Ti3Ru4Ni2Al3 [P-3m1], P-3m1-ordered, unlike-pair fraction 67% by OFR2 (remark: doubtful: it includes the strain energy of another functional's geometry) => enthalpy of formation -0.75 eV atom⁻¹
C5H5N3Te [P-1] by MS1 (remark: doubtful: it includes the strain energy of another functional's geometry) => enthalpy of formation 0.07 eV atom⁻¹
Cd4STe3 [P3m1] by SevenNet-0 (machine-learned potential) => enthalpy of formation -0.50 eV atom⁻¹
In5AlP4As2 [P3m1] by LDA (remark: doubtful: it includes the strain energy of another functional's geometry) => enthalpy of formation -0.25 eV atom⁻¹
WSnS4 [Cm] by r2SCAN+rVV10 (remark: doubtful: it includes the strain energy of another functional's geometry) => enthalpy of formation -0.42 eV atom⁻¹
TaCo2Al3 [P4/mmm] by PET-OMat-S (machine-learned potential) => enthalpy of formation -0.48 eV atom⁻¹
Nb2CSe2 [P-3m1] by MACE-MPA-0 (machine-learned potential) (remark: doubtful: it includes the strain energy of another functional's geometry) => enthalpy of formation -0.77 eV atom⁻¹
CoPt4Ni8 [C2/m] by r2SCAN (remark: doubtful: it includes the strain energy of another functional's geometry) => enthalpy of formation -0.08 eV atom⁻¹
Nb2Rh2GaBi [I-42d] by vdW-DF2 => enthalpy of formation -0.27 eV atom⁻¹
Fe3Co2Ni [P-3m1] by MACE-MPA-0 (machine-learned potential) => enthalpy of formation -0.01 eV atom⁻¹
In3TiSn2N2 [P3m1] by vdW-DF3-opt2 => enthalpy of formation -0.19 eV atom⁻¹
MgSnSTe [Amm2] by HSE06 (remark: doubtful: it includes the strain energy of another functional's geometry) => enthalpy of formation -0.63 eV atom⁻¹
InGaS3 [R3m] by rev-vdW-DF2 => enthalpy of formation -0.62 eV atom⁻¹
ZrTa2Fe3 [P4/mmm] by PBEsol => enthalpy of formation -0.21 eV atom⁻¹
HfTi2PdNi3Sb4 [Pm] by rev-vdW-DF2 (remark: doubtful: it includes the strain energy of another functional's geometry) => enthalpy of formation -0.48 eV atom⁻¹
Bi4As2Te3 [P-3m1] by rVV10 => enthalpy of formation -0.11 eV atom⁻¹
Ti8PdAuZn2 [I4/mmm] by PET-OMAD-S (machine-learned potential) => enthalpy of formation -0.29 eV atom⁻¹
Y2VCo2 [Immm] by BEEF-vdW => enthalpy of formation -0.15 eV atom⁻¹
SrMnO3 (strontium manganite) [R-3c] by LAK (remark: not the ground state) => enthalpy of formation -2.60 eV atom⁻¹
RbKAuP [P2_1/m] by SevenNet-l3i5 (machine-learned potential) => enthalpy of formation -0.50 eV atom⁻¹
RbMoO3Cl [P2_1/m] by LDA (remark: doubtful: it includes the strain energy of another functional's geometry) => enthalpy of formation -2.03 eV atom⁻¹
CO2 (carbon dioxide) [P4_2/mnm] by r2SCAN (remark: doubtful: it includes the strain energy of another functional's geometry) => enthalpy of formation -1.39 eV atom⁻¹
CuAuSn [R-3m] by PET-OMat-S (machine-learned potential) => enthalpy of formation -0.04 eV atom⁻¹
BaSrSeTe [R3m] by r2SCAN => enthalpy of formation -2.21 eV atom⁻¹
ZrWSnS6 [P3m1] by LDA (remark: doubtful: it includes the strain energy of another functional's geometry) => enthalpy of formation -0.90 eV atom⁻¹
NaAuTe [P6_3/mmc] by PET-MAD-S 1.6 (machine-learned potential) => enthalpy of formation -0.62 eV atom⁻¹
CdTlN3O6 [R3] by vdW-DF-cx (remark: doubtful: it includes the strain energy of another functional's geometry) => enthalpy of formation -0.64 eV atom⁻¹
Mg6Co2Ag [P-3m1] by optB86b-vdW (remark: doubtful: it includes the strain energy of another functional's geometry) => enthalpy of formation 0.10 eV atom⁻¹
HfZrVTe6 [Cm] by rVV10 => enthalpy of formation -0.59 eV atom⁻¹
PbSnBeSe3 [I4mm] by PBEsol+SOC (remark: doubtful: it includes the strain energy of another functional's geometry) => enthalpy of formation -0.28 eV atom⁻¹
Fe7InCN [P4/nmm] by HSE06 (remark: doubtful: it includes the strain energy of another functional's geometry) => enthalpy of formation 0.21 eV atom⁻¹
Cs2In2Bi2S [I4/mmm] by SOGGA (remark: doubtful: it includes the strain energy of another functional's geometry) => enthalpy of formation -0.33 eV atom⁻¹